PBE+D3(BJ) run on HfReS2Se2 (P-6m2), As substituting for S, 1 in 8 finished: substitution energy E_sub = 0.40 eV
DFT (PBEsol) run on Mn2Na2AsSb (#99), Ge_{Sb} defect, sublattice concentration 1/4 (remark: not the ground state) finished: substitution energy E_sub = 0.09 eV
DFT (PBE) run on Al4P2AsSb (#160), Si_{Sb} defect, sublattice concentration 1/4 finished: substitution energy E_sub = 0.37 eV
DFT-LDA run on CoFeC2O6 (#148), Cr_{Co} defect, sublattice concentration 1/4 finished: substitution energy E_sub = -1.61 eV
r²SCAN+rVV10 run on GeBi2Te4 (#166), Sb_{Te} defect (6-fold site), sublattice concentration 1/16 (remark: doubtful: it includes the strain energy of another functional's geometry) finished: substitution energy E_sub = 1.07 eV
PET-OMat-S (machine-learned potential) run on AlNb2C MAX phase (#194), Zn_{Al} defect, sublattice concentration 1/8 finished: substitution energy E_sub = 0.65 eV
DFT (PBEsol) run on Al2NiPt (#139), Ga_{Pt} defect, sublattice concentration 1/8 finished: substitution energy E_sub = 2.39 eV
optB88-vdW run on Ge2Si5 (#160), Al_{Si} defect (site 4 of 10), sublattice concentration 1/30 (remark: doubtful: it includes the strain energy of another functional's geometry) finished: substitution energy E_sub = 0.29 eV
r2SCAN meta-GGA run on rhombohedral alite (C3S), N_{O} defect (site 1 of 9), sublattice concentration 1/15 (remark: doubtful: it includes the strain energy of another functional's geometry) finished: substitution energy E_sub = 5.75 eV
r2SCAN meta-GGA run on HfTi3O8 (C222), In substituting for Ti (site 1 of 2), 1 in 9 (remark: doubtful: it includes the strain energy of another functional's geometry) finished: substitution energy E_sub = 7.08 eV
MACE-MPA-0 (machine-learned potential) run on tausonite (strontium titanium trioxide), Ba_{Sr} defect, sublattice concentration 1/8 (remark: doubtful: the cell's symmetry or starting geometry may have kept it from a lower structure) finished: substitution energy E_sub = 0.42 eV
r2SCAN meta-GGA run on Pd6GeSi2 (#143), Al_{Si} defect (site 1 of 2), sublattice concentration 1/6 (remark: doubtful: it includes the strain energy of another functional's geometry) finished: substitution energy E_sub = -0.46 eV